Simulation summary

r2SCAN-D4//ωB97X-D3(BJ) (ωB97X-V for some structures) run on the gas-phase silylation WOCl4 + SiH2Cl2 → WO(SiHCl2)Cl3 + HCl (remark: not checked against measurements) finished: H(TS) − H(separated reactants) at 298 K on the singlet (S = 0) surface = 129.6 kJ/mol